| Formula | Case | Functional | Remark | Result |
|---|---|---|---|---|
| clean monoclinic HfO2(-111) slab | surface Hf atom (bonded to 6 O and 2 H, and to B of the adsorbate; 1.3 Å below the adsorbate-free surface's top heavy atom) beside reacted B2H6 (rearranged), surface concentration Γ = 0.76 nm⁻² | r2SCAN ΔSCF on r2SCAN+rVV10 geometries | its lab check passed, but had no case like this; other products may be lower; less sure for a transition metal in a compound | Hf 4f7/2 BE shift from the substrate signal 0.11 eV; Hf 4f7/2 initial-state shift vs. the substrate line 0.07 eV; final-state term of ΔE_B(Hf 4f7/2) relative to the substrate peak 0.04 eV |
| OH-terminated 4H-SiC(0001) (one OH per surface Si atom) | Hf atom (in C6H18HfN3; bonded to 3 N, and to 3 O of the surface) of the adsorbed product of the step O-H* + Hf(NMe2)4 → O-Hf(NMe2)3* + HNMe2, surface concentration Γ = 1.02 nm⁻² | PBEsol ΔSCF on r2SCAN+rVV10 geometries | not checked against measurements; an idealized termination; the product may have lower forms; less sure for a transition metal in a compound | shift of the Hf 4f7/2 core-electron binding energy (CEBE) from that of Hf bonded to 4 N in an isolated Hf(NMe2)4 molecule 0.11 eV |
| α-cristobalite SiO2(101) with 4.9 single silanols per nm² | Hf atom (in C10H10ClHf; bonded to Cl and 10 C, and to O of the surface) of the adsorbed product of the step O-H* + HfCp2Cl2 → O-Hf(C5H5)2Cl* + HCl, coverage 0.61 per nm² | r2SCAN ΔSCF on r2SCAN+rVV10 geometries | not checked against measurements; the product may have lower forms; less sure for a transition metal in a compound | core-level Hf 4f7/2 binding-energy shift (relative to Hf bonded to 2 Cl and 10 C in gaseous HfCp2Cl2) 0.14 eV; initial-state part of the Hf 4f7/2 shift (relative to Hf bonded to 2 Cl and 10 C in gaseous HfCp2Cl2) 0.64 eV; final-state (screening) part of the Hf 4f7/2 shift (relative to Hf bonded to 2 Cl and 10 C in gaseous HfCp2Cl2) -0.50 eV |
| clean RuAl(110) slab | Hf atom (in Cl3Hf; bonded to 3 Cl, and to 2 Ru and Al of the surface) of reacted HfCl4 (split into Cl3Hf (on Al and Ru) and Cl (on Al and Ru)), surface concentration Γ = 1.00 nm⁻² | PBEsol ΔSCF on r2SCAN+rVV10 geometries | not checked against measurements; other products may be lower; less sure for a transition metal in a compound | Hf 4f7/2 binding energy shift relative to Hf bonded to 4 Cl in gas-phase HfCl4, with the work function of the adsorbate-free surface added -3.72 eV |
| H:Si0.5Ge0.5(100)-(2×1) with both atoms of every dimer singly H-terminated | Hf atom (bonded to H and 4 Br) of intact adsorbed HfBr4, surface concentration Γ = 0.82 nm⁻² | PBEsol ΔSCF on r2SCAN+rVV10 geometries | not checked against measurements; one random arrangement of the alloy; less sure, as electrons probably drifted into a level that the hole pulls down; less sure for a transition metal in a compound | Hf 4f7/2 XPS peak shift in binding energy, referenced to Hf with 4 bonded Br neighbours in HfBr4 vapour -1.80 eV |
| NH2- and NH-covered beta-phase Si3N4(0001) (6.0 and 6.0 per nm², respectively) | Hf atom (in C4H12HfN2; bonded to 2 N, and to 3 N of the surface) of the adsorbed product of the step N-H* + N-Hf(NMe2)3* → (N)2Hf(NMe2)2* + HNMe2 (earlier: Hf(NMe2)4 binds at N-H and loses NMe2 as HNMe2), surface concentration Γ = 0.67 nm⁻² | HSE06 ΔSCF on r2SCAN+rVV10 geometries | not checked against measurements; the product may have lower forms; less sure for a transition metal in a compound | shift of the Hf 4f7/2 core-electron binding energy (CEBE) from that of Hf bonded to 4 N in an isolated Hf(NMe2)4 molecule -0.97 eV |
| 0.25 ML O(hcp)/Ru(0001)-(2×2) | Hf atom (bonded to 4 Cl, and to O of the surface) of intact adsorbed HfCl4, surface concentration Γ = 0.99 nm⁻² | RPBE ΔSCF on r2SCAN+rVV10 geometries | not checked against measurements; less sure for a transition metal in a compound | Hf 4f7/2 binding energy shift relative to Hf bonded to 4 Cl in gas-phase HfCl4, with the work function of the adsorbate-free surface added -2.85 eV |